- CH3BO2N2 in P2_1, #4: HSE06+D3 formation energy -0.96 eV per atom
- PbSnO4 in P2_12_12, #18: HSE06 formation energy -1.19 eV per atom
- Sc6MoO12 in R-3, #148: r²SCAN formation energy -3.49 eV per atom
- Gd2W2MoO12 in P2_12_12_1, #19: HSE06 formation energy -2.63 eV per atom
- LiRhCuSb in P4/nmm: PBEsol formation energy -0.32 eV per atom
- IrGaGe in P4mm, #99: r²SCAN formation energy -0.23 eV per atom
- MgZrN2 in R-3m, #166: r²SCAN formation energy -1.60 eV per atom
- SnGeTe2 in R3m, #160: r2SCAN+rVV10 formation energy -0.15 eV per atom
- AcCrO3 in Pm-3m, #221: PBEsol formation energy -2.85 eV per atom
- Mg2InO(OH)3 in P2_1/m, #11: HSEsol formation energy -1.76 eV per atom
- Pt4TeSe3 in Cm, #8: vdW-DF3-opt2 formation energy -0.28 eV per atom
- MgNiP2O7 in P1, #1: r2SCAN+U formation energy -2.46 eV per atom